Calculated properties

- Y3AlTiS7 [P6_3]: DFT-HSE06 computed band-gap energy 1.11 eV
- Sc4CoIr2 [R-3m], 193Ir Mössbauer spectroscopy: DFT-r2SCAN Ir Mössbauer ΔEQ 0.12 mm/s, principal EFG component Vzz at the Ir site 0.75 ×10²¹ V/m², EFG asymmetry parameter η at the Ir site 0.57
- Ca2AlOsO6 [P2_1/c]: DFT-r2SCAN principal EFG component Vzz at the Os site -1.81 ×10²¹ V/m², EFG asymmetry parameter η at the Os site 0.44, magnitude of the Os quadrupole coupling constant 37.7 MHz, highest NQR transition frequency for Os 19.5 MHz
- Sr2PbO4-type Cd2SnO4: r2SCAN + SOC (remark: The undoped crystal's own electrons and holes change the coefficient by 10 μV/K or more up to 10¹⁸ per cm³ at 900 K, and the second set's often at heavier doping and lower temperature too. Those values hang on the gap, and on giving electrons and holes the same relaxation time. r2SCAN usually makes a gap too narrow. HSE06 gives these bands a gap of 2.05 eV) Sa (undoped, 600 K) -691 uV/K, Sb (undoped, 600 K) -900 uV/K, undoped thermopower at 600 K with ∇T along c -788 uV/K
- Ir2Ta9S6 [P-62m]: DFT-r2SCAN principal EFG component Vzz at the Ir site 27.1 ×10²¹ V/m², EFG asymmetry parameter η at the Ir site 0.00, magnitude of the Ir quadrupole coupling constant 534 MHz, highest NQR transition frequency for Ir 267 MHz
- NiAuZn2 [P4/mmm], 197Au Mössbauer spectrum: DFT-r2SCAN Au Mössbauer ΔEQ -0.35 mm/s, principal EFG component Vzz at the Au site -3.28 ×10²¹ V/m², EFG asymmetry parameter η at the Au site 0.06
- 1L-Bi2Te2Se/1L-gallium(II) sulfide: r2SCAN+rVV10 with HSE06 band edges barrier height for electrons going from GaS to Bi2Te2Se -1.561 eV
- ZrAu2Zn6 [C2/m]: DFT-r2SCAN stiffness coefficient c25 2.1 GPa